Calculated properties

Compound & Space group & Theory & Remark & Result \\
\hline
I4/m Ba2CaWO6(110) on Fm-3m SrS(100) & - & r²SCAN+rVV10 with HSE06 band edges & - & valence offset (film less substrate) -2.07 eV; conduction offset (film less substrate) -1.24 eV \\
GaSb(100) (F4̄3m)/BaTiO₃(100) (Amm2) & - & r²SCAN+rVV10 & - & work of separation 0.787 J/m²; shortest distance across 1.98 Å; interface dipole 0.594 eV \\
VTe₂/1L PdS₂ contact & - & r²SCAN+rVV10 with HSE06 band edges & this method failed a lab check: a barrier's change between two contacts, against spectra & electron barrier 0.890 eV; hole barrier 1.35 eV \\
CsPbF₃(100) (Pm3̄m) with a MgCN₂(011̄2) (R3̄m) overlayer & - & r²SCAN+rVV10 with HSE06 band edges & - & valence offset (film less substrate) 0.267 eV; conduction offset (film less substrate) 2.53 eV \\
P-1 Bi4O7(010) on Fd-3m Ge(111) & - & r²SCAN+rVV10 with HSE06 band edges & - & valence offset (film less substrate) -0.864 eV; conduction offset (film less substrate) 0.556 eV \\
wurtzite-derived Zn₂PN₃ & - & r2SCAN & - & density 5.40 g/cm³; energy above competing phases -202 meV/atom; cohesive energy 4.00 eV/atom \\
Ge–In₀.₁₂₅Ga₀.₈₇₅As₀.₁₂₅P₀.₆₂₅Sb₀.₂₅ heterointerface grown on Ge(110) & - & HSE06 + spin-orbit coupling & this method failed a lab check: barrier for electrons & electron barrier from the first layer into the second 0.297 eV \\
KNbO₃–KTaO₃ heterointerface grown on KTaO₃(001) & - & a dielectric-dependent hybrid + spin-orbit coupling & this method failed a lab check: barrier for electrons & electron barrier from the first layer into the second 0.663 eV \\
Si₀.₆₈₇₅Ge₀.₂₁₈₇₅Sn₀.₀₉₃₇₅–SiGe (Ge fraction 0.5) heterointerface grown on Ge(001) & - & HSE06 + spin-orbit coupling & - & electron barrier from the first layer into the second 0.0319 eV; hole barrier from the first layer into the second -0.0630 eV; theoretical first layer's gap 0.699 eV; theoretical second layer's gap 0.668 eV \\
NbN(100) (Fm3̄m)/InGaZnO₄(112̄0) (R3m) & - & r²SCAN+rVV10 & this method failed a lab check: work of separation & work of separation 2.07 J/m² \\
Fm-3m Th(100) on Fd-3m C(100) & - & r²SCAN+rVV10 with HSE06 band edges & this method failed a lab check: a barrier's change between two metals on one substrate & electron barrier 4.14 eV; hole barrier 1.17 eV \\
Pt₃Ge₂(100) (Pnma)/Sb(0001) (R3̄m) & - & r²SCAN+rVV10 & - & work of separation 1.55 J/m²; shortest distance across 2.56 Å; contact potential 0.801 eV \\
TiIr₃(110) (Pm3̄m)/ZrSe₃(001) (P2₁/m) & - & r²SCAN+rVV10 with HSE06 band edges & this method failed a lab check: a barrier's change between two metals on one substrate & electron barrier -0.00763 eV; hole barrier 0.954 eV \\
Nb₂LaRb₂O₇Cl(001) slab & No. 123 & r2SCAN & - & surface energy 0.31 J/m2 \\
Ti(0001) (P6₃/mmc)/6H SiC(101̄0) & - & r²SCAN+rVV10 with HSE06 band edges & this method failed a lab check: a barrier's change between two metals on one substrate & electron barrier 0.979 eV; hole barrier 1.94 eV \\
LaLuO₃(100) (Pnma) with a Ba₄Ta₂O₉(101̄0) (P6₃/m) overlayer, coincidence cell 2 & - & r²SCAN+rVV10 with HSE06 band edges & - & valence offset (film less substrate) 1.10 eV; conduction offset (film less substrate) 0.149 eV \\